Q: What does binary-encounter-Bethe (BEB) theory on Hartree-Fock orbitals with an ωB97M-V threshold give for gaseous ZnH(SiH3) (name: hydrido(silyl)zinc) (remark: not checked against measurements)?
A: The electron-impact ionization rate coefficient (Maxwellian electrons, kT = 2 eV) is 2.9e-16 m³/s, the electron-impact ionization rate coefficient (Maxwellian electrons, kT = 3 eV) is 2.2e-15 m³/s, the electron-impact ionization rate coefficient (Maxwellian electrons, kT = 5 eV) is 1.3e-14 m³/s and the electron-impact ionization rate coefficient (Maxwellian electrons, kT = 10 eV) is 6.4e-14 m³/s.

Q: What does PBEsol ΔSCF on r2SCAN+rVV10 geometries give for a surface Ge atom (bonded to 3 Ge, and to O of the adsorbate; 0.5 Å below the adsorbate-free surface's top heavy atom) beside intact adsorbed MoO2Cl2 on unpassivated germanium (100) in the p(2×2) tilted-dimer structure (θ = 0.78 nm⁻²) (remark: its lab check passed, but had no case like this; a 3p hole stands in for the 3d one)?
A: The core-level Ge 3d5/2 binding energy (from the vacuum level of the adsorbate-free surface, calibrated to one measured line) is 34.17 eV and the core-level Ge 3d5/2 binding-energy shift (relative to the substrate's own line) is 0.35 eV.

Task: estimate the rev-vdW-DF2 result for Pt in place of one Si atom in the top plane of the Si-terminated hexagonal MoSi2(10-11) surface.
Answer: height of Pt above the clean surface's top atoms 0.17 Å, displacement of Pt from the lattice site 0.24 Å, distance from Pt to the nearest Si 2.34 Å, distance from Pt to the nearest Mo 2.70 Å, Bader charge of Pt -0.80 e and largest displacement of a host atom 0.11 Å

Q: What does transition-state theory with Eckart tunneling on ωB97M-V//ωB97X-D3(BJ) give for the bimolecular oxidative-addition reaction between RhH(CO)3(g) and H2O(g) producing RhH2(OH)(CO)3(g) (remark: this method missed its lab check on rates; may be far slower at low pressure)?
A: The log10 of the rate constant in cm³ molecule⁻¹ s⁻¹ (100 °C, high-pressure limit) is -35.2, the log10 of the rate constant in cm³ molecule⁻¹ s⁻¹ (200 °C, high-pressure limit) is -30.6, the log10 of the rate constant in cm³ molecule⁻¹ s⁻¹ (300 °C, high-pressure limit) is -27.5 and the log10 of the rate constant in cm³ molecule⁻¹ s⁻¹ (400 °C, high-pressure limit) is -25.3.

Task: estimate the r2SCAN+rVV10 result for a Pca2_1 HfO2 (101) slab in vacuum (8 cation layers) (c as the polar axis, negative surface decorated with H⁺ and positive surface with OH⁻, 1 of each per 1×2 cell of area 73 Å²) (remark: the same calculation in HSE06 missed its lab check; sensitive to the arrangement of H; the k-mesh can miss a band edge).
Answer: ionisation energy (from the bulk band edge, polarization's positive face) 6.18 eV and ionisation energy (from the bulk band edge, polarization's negative face) 7.11 eV

Q: What does DFT (PBEsol) give for the Re_{Ta} defect in alpha-Ta (remark: this method missed its lab check)?
A: The relaxation volume is -4.0 Å³, the slope of the formation energy with tensile biaxial strain in the (110) plane is 49 meV/% and the slope of the formation energy with tensile strain under uniaxial stress along [100] is 13 meV/%.

Task: estimate the CCSD(T)//ωB97X-D3(BJ) result for the gas-phase protolysis MoO2Br2 + CH3CH(CH3)OH → MoO2(CH3CH(CH3)O)Br + HBr (remark: the same calculation in ωB97M-V missed its lab check on transition metals' reaction enthalpies).
Answer: reaction enthalpy at 298 K 2.3 kJ/mol

Task: estimate the ωB97X-D3(BJ) result for the gas-phase reaction WCl5 + SiH(NH2)3 → WHCl4 + SiCl(NH2)3 (second reactant: a molecular model of a hydride on nitride; surface modeled: silicon nitride).
Answer: W-H distance (new bond in the first product) 1.68 Å, W-H Mayer bond order (new bond in the first product) 0.93, Hirshfeld charge on the W in the first product 0.49 e, Si-Cl distance (new bond in the second product) 2.07 Å, Si-Cl Mayer bond order (new bond in the second product) 1.10 and Hirshfeld charge on the Si in the second product 0.44 e